First-principles data

## clean AlN(000-1) with a 2×2 Al-adatom reconstruction, reaction CBr4(g) → CBr3* + Br* (dissociative adsorption; CBr3 goes to the Al adatom and Br to the N rest atom) at an adatom and the nearest rest atom (bare Al and bare N), 1.00 nm² cell
RPBE//r²SCAN+rVV10 results
remark: not checked against measurements
energy of the product relative to the separated reactants: -1.52 eV

## GaN(10-10) slab, initially bare, with Cl surface coverage of 8.1 atoms per square nanometre, reaction HCl(g) → Cl(surface) + 1/2 H2(g), 0.99 nm² cell
RPBE//r²SCAN+rVV10 results
remark: not checked against measurements; a rebuilt layer, which a real surface needn't reach
cumulative average reaction energy up to this coverage, starting from zero: -0.29 eV